amorphous InGaZnO4 (cooled at 270 K/ps), O atom (neighbours Ga at 1.88 Å (which has 5 O), Ga at 1.92 Å (5 O), In at 2.29 Å (6 O); 2.6 Å from the defect) at interstitial H (charge -1; as H on metal; nearest metals Ga at 1.6 Å, Zn at 2.5 Å, Zn at 2.8 Å, Ga at 3.1 Å and Ga at 3.2 Å) | DFT-r2SCAN (remark: such values missed their lab check; a learned potential made the glass; usually not the lowest form at this charge) | quadrupole coupling C_Q of ¹⁷O -4.25 MHz | field-gradient asymmetry η 0.83
In-Ga-Zn oxide (amorphous, 2:1:1 metal atomic ratio), O atom (bonded to 1 In and 2 Ga; to 1 In, 2 Ga and 1 Zn without the defect; 2.60 Å from the defect) at interstitial H (charge -1; as a hydroxyl; nearest metals Ga at 2.4 Å, Zn at 2.6 Å, Ga at 2.6 Å, Ga at 2.6 Å and In at 2.9 Å) | DFT-r2SCAN (remark: such values missed their lab check; a learned potential made the glass; the structure isn't a minimum in HSE06; metals trap two of the electrons, and in HSE06 such forms are almost never as stable as charge +1; includes a lasting rearrangement of the glass) | quadrupole coupling C_Q of ¹⁷O 5.69 MHz | field-gradient asymmetry η 0.40
amorphous In-Ga-Zn oxide (In:Ga:Zn = 1:1:4), O atom (bonded to 1 In, 1 Ga and 1 Zn at 1.88 to 2.06 Å), defect-free, quenched sample 1 | HSE06 on r2SCAN geometries (remark: such values missed their lab check; a learned potential made the glass) | quadrupole coupling C_Q of ¹⁷O 5.25 MHz